- C3H3N7O3 (No. 2): r²SCAN+D3(BJ) (remark: doubtful) average electron effective mass 8.98 m_0
- Ca2CdPSb (No. 36), +1% uniaxial strain along [100], other dimensions held: r2SCAN (remark: doubtful) average electron effective mass 0.20 m_0
- In2AlGaSe4 (P1), +0.8% biaxial strain in the (010) plane: PBEsol average electron effective mass 0.18 m_0
- Ba3SSe2 (No. 71), +3% shear strain between [001] and [100]: PBEsol (remark: doubtful) average electron effective mass 0.41 m_0
- AlInO3 (No. 161), -1.5% biaxial strain in the (0001) plane, other dimensions held: optB88-vdW average electron effective mass 0.32 m_0
- Ca2O6ScTa (No. 123): MS2 (remark: doubtful) average electron effective mass 0.43 m_0
- Ca2SSb2Sr2 (No. 139), +2.25% shear strain between [001] and [110]: GLLB-SC average electron effective mass 0.32 m_0
- BaTa2Se2S4 (Cm), at 2 GPa: rSCAN average electron effective mass 1.14 m_0
- 10H-SZn: HSE06 average electron effective mass 0.20 m_0 [measured: SZn (phase not stated): electron mass = 0.28 m_e (300 K)]
- BiBr6Cs2In (No. 225): r2SCAN average electron effective mass 0.16 m_0
- AlBiO6Sr2 (No. 87): OFR2 average electron effective mass 0.38 m_0
- HfO3Sr (No. 63), +1% uniaxial strain along [100]: PBEsol average electron effective mass 0.55 m_0